1. BiNbO4 (space group Cmc21): r2SCAN meta-GGA (remark: doubtful) electron effective mass m* 1.02 mₑ